HISS+SOC gives the (010) BaMgSi surface (space group #62) (thickness t = 7.1 Å) an ionization energy of 3.1 eV. DFT-r2SCAN predicts that a neutral ruthenium vacancy (14-fold site) in Ta$_{5}$Ru$_{6}$Cu (space group #71) (supercell size: 24 atoms) has a density of states within about 0.4 eV of the Fermi level of 0.414 states/eV per atom.